Simulation summary

With optPBE-vdW, we obtain for the (11-20) surface of BaPdP (space group P-6m2) (8.3 Å film) a vacuum work function of 3.28 eV.
Calculations on TiCo₄Ge₆ (space group I4̄2m, No. 121) with HSE06 yield a calculated band gap E_g of 0.00 eV.